{"formula": "orthorhombic CsTbZnSe₃", "sg": "#63", "measured": "density = 5.493 g/cm³ (orthorhombic, 153 K, X-ray density)", "xc": "r2SCAN+rVV10", "remark": "4f levels left out", "formation energy relative to the convex hull [meV atom⁻¹]": 0.0, "mass per unit volume [g/cm³]": 5.54}
{"formula": "tetragonal CrZrTaO₆", "sg": "#102", "xc": "r2SCAN+U", "mean Cr spin magnetic moment including the spin polarization it induces [μB]": 3}
{"formula": "orthorhombic Ba₂BiAs₂", "sg": "#65", "xc": "r2SCAN+rVV10", "reflectance dip wavelength [nm]": 550, "dip reflectivity R_dip [%]": 35}
{"formula": "tetragonal MgCu₄Zn₃", "sg": "#123", "xc": "r2SCAN meta-GGA", "resistivity × MFP, worst axis [×10⁻¹⁶ Ω m²]": 8.58}
{"formula": "tetragonal SrCuAs₂", "sg": "#139", "xc": "r2SCAN meta-GGA", "spectral reflectance R(λ) at 450 nm [%]": 34, "spectral reflectance R(λ) at 550 nm [%]": 54, "spectral reflectance R(λ) at 633 nm [%]": 67, "spectral reflectance R(λ) at 650 nm [%]": 68}
{"formula": "tetragonal FePtAu₂", "sg": "#99", "xc": "r2SCAN meta-GGA", "abs. cross section per particle volume (small sphere in water, 400–700 nm) [μm²/μm³]": 16, "abs. cross section per particle volume (small sphere in water, 700–1350 nm) [μm²/μm³]": 4.3}
{"formula": "monoclinic Ag₂Au₃Zn₄", "sg": "#12", "xc": "r2SCAN meta-GGA", "single-crystal elastic constant C11 [GPa]": 185, "single-crystal elastic constant C12 [GPa]": 102, "single-crystal elastic constant C13 [GPa]": 83.7, "single-crystal elastic constant C22 [GPa]": 186, "single-crystal elastic constant C23 [GPa]": 85.5, "single-crystal elastic constant C33 [GPa]": 180}
{"formula": "tetragonal LaY₂Cu₂", "sg": "#127", "xc": "r2SCAN meta-GGA", "volume per atom [Å³/atom]": 24}